DFT results

PH₃ at the clean hexagonal La₂O₃(0001) surface, non-dissociative adsorption, θ = 0.83 nm⁻² | r²SCAN+rVV10 | shortest bond from adsorbate P to surface La 3.25 Å | largest change in P-H bond length on adsorption -0.005 Å